{"formula": "Ga2Sb2SeSTe4", "sg": "No. 44", "xc": "PBEsol", "remark": "doubtful: the cell and its end members may not have kept one structure", "ΔE_mix vs. Imm2 GaSbSeTe2 and Imm2 GaSbSTe2 [meV atom⁻¹]": -6.372}